First-principles data

DFT-PBEsol predicts that a neutral vacancy on the tungsten sublattice in TiNbWRu (Pmmm) (32-atom cell, from the pure elements) has a formation enthalpy of 1.99 eV.
DFT (r2SCAN) gives Cs₂IrFCl₅ (I4mm) an electronic density of states near the Fermi level (within about 0.2 eV) of 0.605 states/eV per atom, a spin polarisation near the Fermi level of -99.37 % and a max. atomic spin moment ms of 0.516 μ_B.
DFT (r2SCAN) gives Mo substituting for Mn in TiMnCoSn (F-43m) (1 in 8) (remark: doubtful: the cells may be in different spin or electronic states, so their differences needn't come from the stated change) an average distance from the dopant site to its 8 nearest neighbors of 2.666 Å.
DFT (LDA) gives the (010) surface of TiIr2 (Cmmm) (11.8 Å film) a WF of 5.24 eV.